DFT results

According to r²SCAN, Hf3Mo2Si4 in P2_12_12_1 has a shear modulus of 101 GPa and an elastic modulus of 255 GPa.
According to r²SCAN, Sc2BrF5 in P4/mmm has a shear modulus of 37 GPa and an elastic modulus of 96 GPa.
At the r²SCAN+rVV10 level, CdBeSe2 in Pna2_1 shows a shear modulus of 29 GPa and an elastic modulus of 75 GPa.
According to r²SCAN, Bi12RuO20 in R3 has a shear modulus of 27 GPa and an elastic modulus of 68 GPa.